Calculated properties

DFT (PBE) predicts that ordered Ba$_{0.5}$Sr$_{0.5}$O in P4/mmm, no. 123 has a lowest optical phonon at the zone centre (negative if imaginary) of -76.14 cm⁻¹ and a mean electronic relative permittivity of 4.054.
MACE-MPA-0 (machine-learned potential) predicts that LiInO in P4$_{2}$22, no. 93 has a lowest optical phonon at the zone centre (negative if imaginary) of -213.2 cm⁻¹.
SevenNet-l3i5 (machine-learned potential) gives SnRuSr$_{2}$O$_{6}$ in P4/mmm, no. 123 a lowest optical phonon at the zone centre (negative if imaginary) of 32.81 cm⁻¹.
non-SCC DFTB (tight binding) gives Si$_{5}$C$_{3}$ in P$\bar{4}$3m, no. 215 (-3% biaxial strain in the (001) plane) a lowest optical phonon at the zone centre (negative if imaginary) of -347.5 cm⁻¹.
DFT (PBEsol) predicts that TiSrO$_{3}$ in P4mm, no. 99 has a lowest optical phonon at the zone centre (negative if imaginary) of -44.39 cm⁻¹.
revPBE+D3(BJ) predicts that BiTeCl in P6$_{3}$mc, no. 186 (+2% biaxial strain in the (0001) plane) has a lowest optical phonon at the zone centre (negative if imaginary) of 25.54 cm⁻¹.
DFT (PBE) gives rock-salt InN in Fm-3m (+1.6% uniaxial strain along [001]) a lowest optical phonon at the zone centre (negative if imaginary) of 185.4 cm⁻¹.
r2SCAN meta-GGA gives ordered Al$_{1.5}$Ga$_{0.5}$O$_{3}$ in Cm, no. 8 (+4.5% biaxial strain in the (010) plane, other dimensions held) a lowest optical phonon at the zone centre (negative if imaginary) of 149.2 cm⁻¹.
PBE+D3(BJ) gives 3R-MoS$_{2}$ (+2.25% shear strain between [0001] and [11-20]) a lowest optical phonon at the zone centre (negative if imaginary) of 284.8 cm⁻¹.
PET-MAD-S 1.6 (machine-learned potential) predicts that NiAs-type TiAs in P63/mmc (-0.8% biaxial strain in the (0001) plane) has a lowest optical phonon at the zone centre (negative if imaginary) of 187.7 cm⁻¹.
DFT (PBE) gives TiPbO$_{2}$Te in P4/mmm, no. 123 a lowest optical phonon at the zone centre (negative if imaginary) of -449.9 cm⁻¹.
In the lab, LiBr (NaCl structure, Fm-3m) shows an electronic permittivity of 3.16 (290 K). In the lab, LiBr (cubic, Fm-3m) shows a refractive index of 1.784 (at 589 nm). DFT (PBE) gives wurtzite LiBr in P6$_{3}$mc, no. 186 a lowest optical phonon at the zone centre (negative if imaginary) of 45.70 cm⁻¹, a mean electronic relative permittivity of 2.745, a long-wavelength refractive index (mean over directions) of 1.657 and a birefringence (extraordinary less ordinary index) of 0.012.
DFT (PBEsol) gives ZrSnCa$_{2}$O$_{6}$ in Fm$\bar{3}$m, no. 225 (at 15 GPa) a lowest optical phonon at the zone centre (negative if imaginary) of -269.9 cm⁻¹.
DFT-LDA gives GeSi$_{5}$ in I$\bar{4}$m2, no. 119 a lowest optical phonon at the zone centre (negative if imaginary) of 114.1 cm⁻¹.
SevenNet-l3i5 (machine-learned potential) gives CrTiPb$_{2}$O$_{6}$ in P4/mmm, no. 123 a lowest optical phonon at the zone centre (negative if imaginary) of -200.7 cm⁻¹.
PW91 gives a 2D form of Bi$_{2}$Te$_{3}$ (+2% biaxial strain in its plane) a lowest optical phonon at the zone centre (negative if imaginary) of 34.53 cm⁻¹.
PET-OMat-S+D3(BJ) (machine-learned potential) predicts that YF$_{3}$ in P$\bar{3}$m1, no. 164 (at 12 GPa) has a lowest optical phonon at the zone centre (negative if imaginary) of 125.2 cm⁻¹.
DFT (PBE) gives LaSi$_{2}$ in P6/mmm, no. 191 a lowest optical phonon at the zone centre (negative if imaginary) of 80.25 cm⁻¹.
DFT (PBEsol) predicts that AlInPSb in Pmm2, no. 25 (-1% uniaxial strain along [001]) has a lowest optical phonon at the zone centre (negative if imaginary) of 61.89 cm⁻¹.
r2SCAN+D3(BJ)-ATM predicts that Hf$_{2}$LaKO$_{6}$ in P4/mmm, no. 123 (at 6 GPa) has a lowest optical phonon at the zone centre (negative if imaginary) of 14.21 cm⁻¹.
r2SCAN meta-GGA gives CrSi2 in P6422 (-1.5% biaxial strain in the (0001) plane) a lowest optical phonon at the zone centre (negative if imaginary) of 213.4 cm⁻¹.
PET-MAD-S 1.6 (machine-learned potential) predicts that ordered Hf$_{0.5}$Zr$_{0.5}$N in P4/mmm, no. 123 (-3% biaxial strain in the (001) plane, other dimensions held) has a lowest optical phonon at the zone centre (negative if imaginary) of 133.3 cm⁻¹.
PBE+D3 gives BiBaLi in P$\bar{6}$2m, no. 189 (+2% uniaxial strain along [0001], other dimensions held) a lowest optical phonon at the zone centre (negative if imaginary) of 41.32 cm⁻¹.
DFT-LDA predicts that wurtzite CdS in P6$_{3}$mc, no. 186 (-0.8% biaxial strain in the (0001) plane) has a lowest optical phonon at the zone centre (negative if imaginary) of 40.05 cm⁻¹.
PET-MAD-S 1.6 (machine-learned potential) gives Ge$_{3}$CdS$_{2}$Te$_{2}$ in P4/mmm, no. 123 a lowest optical phonon at the zone centre (negative if imaginary) of -180.1 cm⁻¹.
PET-MAD-S 1.6 (machine-learned potential) predicts that ordered W$_{0.5}$Mo$_{0.5}$O$_{3}$ in P4/mmm, no. 123 has a lowest optical phonon at the zone centre (negative if imaginary) of -339.7 cm⁻¹.
r2SCAN meta-GGA predicts that alpha-Hf has a lowest optical phonon at the zone centre (negative if imaginary) of 88.58 cm⁻¹.
PET-OMat-S (machine-learned potential) predicts that Mo$_{5}$CrN$_{6}$ in P$\bar{3}$m1, no. 164 has a lowest optical phonon at the zone centre (negative if imaginary) of 93.92 cm⁻¹.
PET-OMAD-S+D3(BJ) (machine-learned potential) gives 2H-GaS a lowest optical phonon at the zone centre (negative if imaginary) of 27.54 cm⁻¹.
CHGNet 0.3.0 (machine-learned potential) gives Y2O3 in P-3m1 (on the lattice of La2O3) a lowest optical phonon at the zone centre (negative if imaginary) of -138.8 cm⁻¹.
When ZnS (phase not stated) is measured, the electronic permittivity is 5.13 (square of refractive index) and the refractive index is 2.3 (visible spectrum). When ZnS (wurtzite, P63mc) is measured, the size of the birefringence is 0.02. DFT (PBEsol) predicts that 4H-ZnS in P63mc has a lowest optical phonon at the zone centre (negative if imaginary) of 56.81 cm⁻¹, a mean electronic relative permittivity of 6.029, a long-wavelength refractive index (mean over directions) of 2.455 and a birefringence (extraordinary less ordinary index) of 0.012.
MACE-MPA-0+D3(BJ) (machine-learned potential) predicts that ScB$_{2}$AlN$_{4}$ in P$\bar{4}$2m, no. 111 has a lowest optical phonon at the zone centre (negative if imaginary) of 245.0 cm⁻¹.